Simulation summary

[HSE06 with spin-orbit coupling] CsGeI2Br (Pc): Rashba parameter at the valence band maximum (HSE06) = 0.19 eV Å, overall proportion of CBM spin polarization along one axis from HSE06 = 98 %, difference between the minimum direct gap and the fundamental gap (HSE06+SOC) = 0.00 eV, HSE06-calculated overall uniaxial share of spin polarisation at the valence band edge = 65 %, HSE06 VBM valley splitting = 0.000 meV
[HSE06 with spin-orbit coupling] TlGeI₂Cl (#8): Rashba parameter at the valence band maximum (HSE06) = 0.22 eV Å, overall proportion of CBM spin polarization along one axis from HSE06 = 95 %, difference between the minimum direct gap and the fundamental gap (HSE06+SOC) = 0.01 eV, HSE06-calculated overall uniaxial share of spin polarisation at the valence band edge = 53 %, HSE06 VBM valley splitting = 0.000 meV
[HSE06 with spin-orbit coupling] AgHgGaTe3 (Cm): Rashba parameter at the valence band maximum (HSE06) = 1.17 eV Å, overall proportion of CBM spin polarization along one axis from HSE06 = 91 %, difference between the minimum direct gap and the fundamental gap (HSE06+SOC) = 0.00 eV, HSE06-calculated overall uniaxial share of spin polarisation at the valence band edge = 72 %, HSE06 VBM valley splitting = 0.000 meV
[HSE06 with spin-orbit coupling] CsBi₃O₄I₂ (#38): Rashba parameter at the valence band maximum (HSE06) = 0.16 eV Å, overall proportion of CBM spin polarization along one axis from HSE06 = 51 %, difference between the minimum direct gap and the fundamental gap (HSE06+SOC) = 0.23 eV, HSE06-calculated overall uniaxial share of spin polarisation at the valence band edge = 89 %, HSE06 VBM valley splitting = 0.000 meV